Calculated properties

Q: What does hybrid DFT (HSE06) give for a silicon-on-aluminum substitution (Si<sub>Al</sub>) (next to 4 P) in Al<sub>3</sub>InP<sub>3</sub>Sb (space group R3m, rhombohedral) (1 in every 12 substituted)?
A: The computed occupied-unoccupied gap is 0.000 eV.

Task: estimate the rVV10 result for In substituting for Bi (next to 3 Bi and 3 Se) in SnBiSe (space group P3m1) (1 in 8).
Answer: computed occupied-unoccupied gap 0.000 eV

Task: estimate the rVV10 result for a cadmium-on-zinc substitution (Cd<sub>Zn</sub>) (site 1 of 2) in In<sub>2</sub>S<sub>5</sub>Zn<sub>2</sub> (space group R3m, rhombohedral) (1 in every 8 substituted).
Answer: computed occupied-unoccupied gap 0.000 eV

Task: estimate the rMS-RPBEl result for a tantalum-on-tin substitution (Ta<sub>Sn</sub>) in stannite Cu<sub>2</sub>HgSe<sub>4</sub>Sn (1 in every 4 substituted).
Answer: computed occupied-unoccupied gap 0.000 eV

Q: What does DFT (r2SCAN) give for an iridium-on-tin substitution (Ir<sub>Sn</sub>) in stannite CdCu<sub>2</sub>Se<sub>4</sub>Sn (space group I-42m, tetragonal) (1 in every 4 substituted)?
A: The computed occupied-unoccupied gap is 0.000 eV.

Task: estimate the DFT (r2SCAN) result for a nickel-on-tungsten substitution (Ni<sub>W</sub>) in tetragonal O<sub>3</sub>W (space group P4/ncc, tetragonal) (25% Ni-doped).
Answer: computed occupied-unoccupied gap 0.000 eV

Task: estimate the DFT (PBEsol) result for Ba<sub>2</sub>LaO<sub>6</sub>Ru (space group R-3, rhombohedral) (remark: not the ground state).
Answer: computed occupied-unoccupied gap 0.143 eV

Task: estimate the vdW-DF result for neutral phosphorus on the nitrogen site (P<sub>N</sub>) in Ga<sub>4</sub>NP<sub>3</sub> (space group P3m1, trigonal) (simulation box of 32 atoms).
Answer: computed occupied-unoccupied gap 0.000 eV

Task: estimate the DSH result for S_{Cl} in cubic CuH3NCl (space group I2_13) (1 out of 8).
Answer: computed occupied-unoccupied gap 0.000 eV, net μ<sub>spin</sub> per cell 1 Bohr magnetons and maximum local spin moment 0.225 Bohr magnetons

Q: What does hybrid DFT (HSE06) give for K2PdF3Cl (space group Amm2)?
A: The computed occupied-unoccupied gap is 3.340 eV.

Task: estimate the MS1 result for neutral polonium on the cadmium site (Po<sub>Cd</sub>) in CdPo (space group F-43m, cubic) (simulation box of 32 atoms).
Answer: computed occupied-unoccupied gap 0.000 eV

Task: estimate the hybrid DFT (HSE06) result for a neutral native strontium interstitial (Sr<sub>i</sub>) in NiO<sub>6</sub>SrTe (space group P312, trigonal) (simulation box of 27 atoms).
Answer: computed occupied-unoccupied gap 1.362 eV, net μ<sub>spin</sub> per cell 2 Bohr magnetons and maximum local spin moment 0.866 Bohr magnetons

Q: What does DFT (PBEsol) give for a phosphorus-on-oxygen substitution (P<sub>O</sub>) in alpha-Ga<sub>2</sub>O<sub>3</sub> (1 in every 24 substituted)?
A: The computed occupied-unoccupied gap is 0.373 eV.

Q: What does rev-vdW-DF2 give for Cd<sub>4</sub>HgS<sub>3</sub>Te<sub>2</sub> (space group Cm, monoclinic)?
A: The computed occupied-unoccupied gap is 0.036 eV.

Task: estimate the HISS result for a 2D slab of Pd<sub>5</sub>Se<sub>2</sub>Sn.
Answer: computed occupied-unoccupied gap 0.000 eV

Task: estimate the rVV10 result for a ruthenium-on-zinc substitution (Ru<sub>Zn</sub>) (site 2 of 4) in 8H-SZn (1 in every 24 substituted).
Answer: computed occupied-unoccupied gap 0.000 eV

Task: estimate the hybrid DFT (HSE06) result for a 2D slab of F<sub>2</sub>O<sub>2</sub>W.
Answer: computed occupied-unoccupied gap 1.347 eV

Task: estimate the optB88-vdW result for Hf<sub>3</sub>S<sub>5</sub>Se<sub>3</sub>Zr (space group P3m1, trigonal).
Answer: computed occupied-unoccupied gap 0.181 eV

Q: What does AM05 give for Ga3AlAs4 (space group P21)?
A: The computed occupied-unoccupied gap is 0.000 eV.

Q: What does CAM-B3LYP give for a phosphorus-on-sulfur substitution (P<sub>S</sub>) in Mo<sub>2</sub>SSe<sub>2</sub>Te (space group P-6m2, hexagonal) (25% P-doped) (remark: doubtful: a missing or small moment may come from starting with too little spin, or none)?
A: The computed occupied-unoccupied gap is 0.000 eV, the net μ<sub>spin</sub> per cell is 0.000 Bohr magnetons and the maximum local spin moment is 0.000 Bohr magnetons.

Q: What does DFT (r2SCAN) give for Nb substituting for Al (next to 1 N) in Al6C3N2 (space group R-3m) (1 in 24) (remark: doubtful: the moment doesn't fit the electron count, so bands are partly filled on this k-mesh)?
A: The computed occupied-unoccupied gap is 0.000 eV.

Q: What does r2SCAN+D3(BJ)-ATM give for a neutral titanium monovacancy (V<sub>Ti</sub>) in BaNb<sub>2</sub>O<sub>6</sub>Ti<sub>2</sub> (space group P4/mmm, tetragonal) (simulation box of 33 atoms)?
A: The computed occupied-unoccupied gap is 0.000 eV.

Task: estimate the DD-PBE0 result for a neutral indium monovacancy (V<sub>In</sub>) in BiF<sub>6</sub>In (space group R-3, rhombohedral) (simulation box of 32 atoms).
Answer: computed occupied-unoccupied gap 3.656 eV, net μ<sub>spin</sub> per cell 3 Bohr magnetons and maximum local spin moment 0.305 Bohr magnetons

Q: What does DFT (PBEsol) give for C substituting for N (6-fold site) in LaTaN2O (space group Pmc21) (1 in 16)?
A: The computed occupied-unoccupied gap is 0.184 eV.